Simulation summary

H on Se's site in Ge4Se3S in P-1 (an ordered alloy, on the 2i site with 3 Ge neighbours at a mean 2.57 Å) was studied in HSE, where its minimum H–Ge interatomic distance in charge state +1 equals 1.80 angstrom, its displacement of H from the lattice site in charge state +1 equals 0.95 angstrom, its minimum H–Ge interatomic distance in charge state -1 equals 1.59 angstrom and its displacement of H from the lattice site in charge state -1 equals 1.36 angstrom.